Computed values

alpha-GaN, beryllium–manganese complex (BeGa–MnGa), charge +1, spin 1, about Cs symmetry, nucleus: Ga with 4 N at 1.93 to 2.03 Å, 3.22 Å from the atom with the most spin, mean of 2 alike by HSE06 (remark: the isotropic part lacks core polarization) → gallium-69 contact hyperfine constant 22.7 MHz, Ga-69 dipolar hyperfine constant A_dip (A∥ = A_iso + 2A_dip) 1.38 MHz
monoclinic Ga2O3, magnesium–nitrogen complex (MgGa–NO), charge +3, spin 1/2, on the O site with 3 Ga at a mean 1.91 Å and the Ga site with 6 O at a mean 2.00 Å, about C1 symmetry, nucleus: Ga with 3 O at 1.78 to 1.81 Å and 1 N at 2.17 Å, 2.17 Å from the atom with the most spin by PBEsol on HSE06 geometries (remark: the isotropic part lacks core polarization) → gallium-69 contact hyperfine constant -16.8 MHz, Ga-69 dipolar hyperfine constant A_dip (A∥ = A_iso + 2A_dip) 3.91 MHz
zinc blende GaP [F-43m], gallium-on-phosphorus antisite (GaP), charge 0, spin 1, about C3v symmetry, nucleus: Ga with 4 P at 2.35 to 2.36 Å, 6.05 Å from the atom with the most spin, mean of 3 alike by DD-PBE0 on HSE06 geometries (remark: the ground state is unsure; the isotropic part lacks core polarization) → gallium-69 contact hyperfine constant 11.7 MHz, Ga-69 dipolar hyperfine constant A_dip (A∥ = A_iso + 2A_dip) 1.81 MHz